Task: estimate the r²SCAN result for Sc4PtAu3 (Pmm2, orthorhombic).
Answer: colour CIELAB (L*) 77, colour CIELAB (a*) 1, colour CIELAB (b*) 14 and colour CIELAB (C*) 14

Task: estimate the r²SCAN result for ScNi2Al5 (I4/mmm, tetragonal).
Answer: permittivity at 633 nm (ε1) 1.2 and permittivity at 633 nm (ε2) 19